Simulation summary

Calculations on the neutral gold vacancy (VAu) in rhombohedral La₂AuAl₆Ge₄ (#166) (52-atom host supercell) with r2SCAN yield a density of states N(E) averaged over approximately E_F ± 0.4 eV of 0.278 states/eV per atom.

With r2SCAN, we obtain for Mn substituting for Co in IrCo2Ni (P4/mmm) (12.5% Mn) a density of states N(E) averaged over approximately E_F ± 0.4 eV of 0.846 states/eV per atom, a spin polarization around the Fermi energy of -32.44 %, a total spin moment m_s of the cell of 23.43 μB and a maximum spin magnetic moment on a single atom of 3.631 μB.

With PBEsol, we obtain for hexagonal W₄C₃Si (#194) a density of states N(E) averaged over approximately E_F ± 0.4 eV of 0.572 states/eV per atom.

With mBEEF, we obtain for CuPtNi2Al4 (C2/m) a density of states N(E) averaged over approximately E_F ± 0.4 eV of 0.327 states/eV per atom.

With TM, we obtain for a neutral N vacancy in Mg2Zr4CN (P-3m1) (32-atom cell) a density of states N(E) averaged over approximately E_F ± 0.4 eV of 0.698 states/eV per atom.

Calculations on an arsenic atom occupying a sulfur lattice site (AsS) (next to 2 Mn and 1 Ta) in a sheet of TaMn₂S₆ (substitution level 1/18) with BEEF-vdW yield a density of states N(E) averaged over approximately E_F ± 0.4 eV of 0.399 states/eV per atom, a spin polarization around the Fermi energy of -44.30 %, a total spin moment m_s of the cell of 14.15 μB and a maximum spin magnetic moment on a single atom of 2.517 μB.

Calculations on orthorhombic Cu₁₂Ga₃Ge (#42) with r2SCAN yield a density of states N(E) averaged over approximately E_F ± 0.4 eV of 0.288 states/eV per atom.

With r2SCAN+rVV10, we obtain for a lead atom occupying a niobium lattice site (PbNb) in 1T-NbTe₂ (#164) (25% Pb doping) a density of states N(E) averaged over approximately E_F ± 0.4 eV of 0.474 states/eV per atom.

Calculations on Sc3Sn5 (P-62m) with MS2 yield a density of states N(E) averaged over approximately E_F ± 0.4 eV of 0.747 states/eV per atom.

With LDA, we obtain for tetragonal TaMoC₂ (#123) a density of states N(E) averaged over approximately E_F ± 0.4 eV of 0.465 states/eV per atom.

With HSE06, we obtain for a neutral Ga-on-In antisite (next to 1 As and 3 N) in InGaNAs (Cm) (32-atom cell) a density of states N(E) averaged over approximately E_F ± 0.4 eV of 0.080 states/eV per atom.

With PBEsol, we obtain for monoclinic TaZn₂Al₅ (#12) a density of states N(E) averaged over approximately E_F ± 0.4 eV of 0.372 states/eV per atom.

Calculations on Ca2IrRh3 (R-3m) with LDA yield a density of states N(E) averaged over approximately E_F ± 0.4 eV of 1.115 states/eV per atom.

With r2SCAN, we obtain for the neutral gold vacancy (VAu) (11-fold site) in hexagonal Au₇Cu₂ (#189) (27-atom host supercell) (remark: doubtful) a density of states N(E) averaged over approximately E_F ± 0.4 eV of 0.307 states/eV per atom.

With HSEsol, we obtain for a rhodium atom occupying an iridium lattice site (RhIr) in monoclinic SrCa₂LaIr (#10) (substitution level 1/6) a density of states N(E) averaged over approximately E_F ± 0.4 eV of 0.621 states/eV per atom.

With HISS, we obtain for the neutral antimony vacancy (VSb) in a sheet of GaAl₃N₃Sb (32-atom host supercell) (remark: doubtful) a density of states N(E) averaged over approximately E_F ± 0.4 eV of 0.109 states/eV per atom.

With r2SCAN, we obtain for a silicon atom occupying a tin lattice site (SiSn) (5-fold site) in tetragonal Ba₂Pd₄AuSn₃ (#115) (8.33% Si doping) a density of states N(E) averaged over approximately E_F ± 0.4 eV of 0.496 states/eV per atom.

Calculations on an aluminum atom occupying a magnesium lattice site (AlMg) (site 2 of 3) in monoclinic Ba₂Mg₃Si₄ (#12) (8.33% Al doping) with PBEsol yield a density of states N(E) averaged over approximately E_F ± 0.4 eV of 0.311 states/eV per atom.

Calculations on a zirconium atom occupying a niobium lattice site (ZrNb) (site 3 of 4) in monoclinic Nb₄IrPd₃Si₄ (#6) (substitution level 1/8) with HSE06 yield a density of states N(E) averaged over approximately E_F ± 0.4 eV of 0.379 states/eV per atom.

With r2SCAN, we obtain for a neutral interstitial hydrogen atom (Hᵢ) in tetragonal Mn₂CuGe (#123) (32-atom host supercell) a density of states N(E) averaged over approximately E_F ± 0.4 eV of 0.599 states/eV per atom, a spin polarization around the Fermi energy of -29.78 %, a total spin moment m_s of the cell of 50.19 μB and a maximum spin magnetic moment on a single atom of 3.329 μB.

With LDA, we obtain for an indium atom occupying a nickel lattice site (InNi) in CaF2-type NiSi₂ (substitution level 1/16) (remark: doubtful) a density of states N(E) averaged over approximately E_F ± 0.4 eV of 0.359 states/eV per atom.

Calculations on a copper atom occupying a palladium lattice site (CuPd) (next to 8 Pd and 4 W) in tetragonal WPd₇ (#139) (7.14% Cu doping) with AM05 yield a density of states N(E) averaged over approximately E_F ± 0.4 eV of 0.883 states/eV per atom.

With r2SCAN, we obtain for Pd substituting for Cu in Nb2CuAl3 (P63/mmc) (8.33% Pd) a density of states N(E) averaged over approximately E_F ± 0.4 eV of 0.322 states/eV per atom.

Calculations on rhombohedral ordered Hf₀.₇₅Ti₀.₂₅Te₂ (#166) with HISS yield a density of states N(E) averaged over approximately E_F ± 0.4 eV of 0.117 states/eV per atom.

With HSE06, we obtain for a tungsten atom occupying a tantalum lattice site (WTa) in orthorhombic TaNb₂Ru₅ (#55) (substitution level 1/4) a density of states N(E) averaged over approximately E_F ± 0.4 eV of 0.324 states/eV per atom.

With LDA, we obtain for Cd substituting for Ag (site 3 of 3) in ZrAg5 (P4/mmm) (1 in 20) a density of states N(E) averaged over approximately E_F ± 0.4 eV of 0.499 states/eV per atom.

Calculations on a lithium atom occupying a manganese lattice site (LiMn) in G-phase MnAl₁₂ (substitution level 1/4) with r2SCAN yield a density of states N(E) averaged over approximately E_F ± 0.4 eV of 0.332 states/eV per atom.

With r2SCAN+SOC, we obtain for a neutral ruthenium antisite on the gold site (RuAu) in tetragonal RuAuZn₂ (#123) (32-atom host supercell) a density of states N(E) averaged over approximately E_F ± 0.4 eV of 0.594 states/eV per atom.

Calculations on the neutral tantalum vacancy (VTa) (site 1 of 3) in trigonal Ta₃MoSi₂C₆ (#156) (48-atom host supercell) with HSE06 yield a density of states N(E) averaged over approximately E_F ± 0.4 eV of 0.317 states/eV per atom.

Calculations on MgNiO3 (Pnma) with PBEsol yield a density of states N(E) averaged over approximately E_F ± 0.4 eV of 0.426 states/eV per atom, an arithmetic mean of the Voigt and Reuss shear moduli of 96.65 GPa, a Young's modulus (Voigt–Reuss–Hill average) of 248.9 GPa, an isotropic Poisson ratio (VRH) of 0.288, an isotropic aggregate V_P of 8.097 km/s and an isotropic aggregate V_S of 4.420 km/s.

With vdW-DF-cx, we obtain for a niobium atom occupying a titanium lattice site (NbTi) in monoclinic TiSi₂ (#15) (substitution level 1/10) a density of states N(E) averaged over approximately E_F ± 0.4 eV of 0.314 states/eV per atom.

With MVS, we obtain for La3Ag5Zn6 (C2/m) a density of states N(E) averaged over approximately E_F ± 0.4 eV of 0.593 states/eV per atom.